Simulation summary

beryllium zinc sulfide BeZn3S4 (space group P-4m2) | GGA-PBEsol | static dielectric constant 8.7
strontium vanadium oxide SrV2O6 (space group C2/m) | r2SCAN+D3(BJ)-ATM | static dielectric constant 22.6
GaAl2N3 (space group Imm2) | GGA-PBEsol | static dielectric constant 9.0
scandium silver selenide ScAgSe2 (space group R3m) | GGA-PBEsol | static dielectric constant 19.5
Ga2SrSe2Te2 (space group Cccm), fixed BaGa2Se2Te2 cell | r²SCAN | static dielectric constant 13.0
Zn2SnS4 (space group I-4), on the lattice of Zn2SnSe4 | GGA-PBEsol (remark: doubtful) | static dielectric constant 10.3
scandium aluminum gallium nitride ScAl2GaN4 (space group Pmm2), fixed YAl2GaN4 cell | GGA-PBEsol | static dielectric constant 11.2
Rb2Mg2AsBi (space group P4mm) | GGA-PBEsol (remark: doubtful) | static dielectric constant 14.6
AlGa2BP4 (space group R3m), ε_biax = -1.5% in the (11-20) plane | r²SCAN (remark: doubtful) | static dielectric constant 10.6
MgCd5S4Se2 (space group Pmm2) | GGA-PBEsol (remark: doubtful) | static dielectric constant 9.6
AgLaOSe (space group P4/nmm) | r2SCAN+D3(BJ) | static dielectric constant 20.2
MgAg2Sr2O2Se2 (space group I4/mmm) | GGA-PBEsol (remark: doubtful) | static dielectric constant 18.0
Nb2Lu2S3O5 (space group P1) | r²SCAN | static dielectric constant 30.4
silver thallium bismuth chloride Ag2TlBiCl6 (space group R3), ε_biax = +1% in the (0001) plane | GGA-PBEsol | static dielectric constant 14.2
Cs2HOCl (space group P21/m), on the lattice of Rb2HOCl | r2SCAN+D3(BJ)-ATM | static dielectric constant 6.0
BeMgGe2P4 (space group I-4) | GGA-PBEsol (remark: doubtful) | static dielectric constant 12.5
ScZn2SbO6 (space group R3), +2.4% uniaxial strain along [0001] | GGA-PBEsol | static dielectric constant 20.6
barium osmium hydride Ba2OsH6 (space group Fm-3m) | GGA-PBEsol | static dielectric constant 11.4
SiN (space group Pnnm) | GGA-PBEsol | static dielectric constant 8.5
ordered Sn0.5Ge0.5Se2 (space group C2) | r²SCAN | static dielectric constant 9.6
Zn4BeSTe4 (space group I-4) | r²SCAN | static dielectric constant 9.9
rubidium lithium scandium fluoride Rb2LiScF6 (space group Fm-3m), fixed Rb2LiGaF6 cell | r²SCAN | static dielectric constant 7.2
Zn3Be2S3Se2 (space group R3m) | GGA-PBEsol | static dielectric constant 8.8
CaLa2HfO6 (space group R3) | r²SCAN | static dielectric constant 21.0